Simulation summary

Compound & Case & Theory & Remark & Result \\
\hline
gaseous Ti(OEt)⁻ & triplet, anion of: ethoxotitanium & ωB97X-D3(BJ) & - & Ti-O distance 1.906 Å \\
perovskite SrTiO$_3$:Zr (1 Zr_Ti per 4 f.u.) & (001) film at -3% biaxial strain, space group P4, pseudocubic axes a ≤ b & DFT (LDA) & not checked against measurements; for one orientation of the dopants; omits the quantum motion that keeps real SrTiO3 non-polar; includes local shifts around the defects & mean polar displacement of Ti along a 0.000 Å; mean polar displacement of Ti along b 0.000 Å; mean polar displacement of Ti along c 0.111 Å \\